When the reaction In(CH3)3(g) → In(CH3)2* + CH3* (dissociative adsorption; the two halves go to the two atoms of one dimer) at whichever two nearby dimer atoms give the lowest path (bare Si and bare Si) on clean 2×1-reconstructed Si(001) (in-plane supercell area of 2.36 nm²) is calculated with r²SCAN+rVV10, the change in the cell's outward dipole (with the products adsorbed, from the surface before the step) is 0.43 e Å.